Simulation summary

Crystal & Space group & Case & Functional & Remark & Result \\
\hline
Ta$_2$CN(11$\bar{2}$0) slab & #187 & film thickness 5.9 Å & DFT (PBEsol) & - & work function 4.4 eV \\
Pb$_4$Ca$_2$Te$_2$Se$_3$S & #47 & - & DFT (PBEsol) & doubtful & hole mass (harmonic mean over directions) 0.147 m_e \\
rutile-type RuO$_2$ & - & substitutional Co impurity at the Ru site (CoRu), Co doping level: 25% & DFT (r2SCAN) & - & density of states within about 0.4 eV of the Fermi level 0.526 states/eV per atom \\
6R-TaSe2 & R3m & Cr substituting for Ta (site 1 of 2), 1 in 8 & HSE03 & - & largest spin moment on one atom 3.044 μB \\
HgCu$_2$GeSe$_2$Te$_2$(110) slab & #42 & film thickness 6.0 Å & DFT (r2SCAN) & - & electron affinity 4.6 eV \\
Al$_2$Ga$_2$NP$_3$ & #156 & neutral P antisite on the Ga site (PGa) (next to 1 N), periodic cell with 32 atoms & hybrid DFT (HSE06) & - & computed widest gap near the Fermi level 0.437 eV; computed gap between filled and empty levels 0.000 eV \\
Rh$_3$W & #194 & substitutional Ga impurity at the W site (GaW), Ga doping level: 8.33% & DFT (PBEsol) & - & density of states within about 0.4 eV of the Fermi level 0.677 states/eV per atom \\
CdZnSnPbAs4 & I-4 & - & revPBE0 & - & computed band gap 0.5 eV \\
Li$_2$HPS$_4$ & #1 & - & PET-OMAD-S (machine-learned potential) & - & bulk modulus 22 GPa \\
Na6CdGe2 & C2/m & (010) surface, 5.2 Å film & DFT (PBEsol) & - & surface energy 0.3 J/m² \\
Pd$_7$Rh & #225 & neutral Rh monovacancy (VRh), periodic cell with 32 atoms & HSE03 & - & density of states within about 0.4 eV of the Fermi level 1.387 states/eV per atom \\
Sc2InN & Cmcm & (001) surface, 4.5 Å film & AM05 & doubtful: it includes the strain energy of another functional's geometry & surface energy 1.2 J/m² \\